DFT results

r2SCAN meta-GGA predicts that an O atom (bonded to 1 In, 2 Ga and 1 Zn; 3.86 Å from the defect) at an O vacancy holding one H (charge +1; as H on metal; the missing O was bonded to 2 Ga and 2 Zn; nearest metals Zn at 1.7 Å, Ga at 1.7 Å, Ga at 2.3 Å, Zn at 2.6 Å and Zn at 3.6 Å) in glassy InGaZnO4 (remark: not checked against measurements; a learned potential made the glass; without the cell's charged background, about 0.2 eV higher per unit of positive charge; with the core hole its sign may differ) has an O 1s BE shift (initial state only) vs. mean O BE of the defect-free film of 0.48 eV and an initial-state O 1s core-level binding energy shift relative to the same atom in the defect-free structure of 0.25 eV.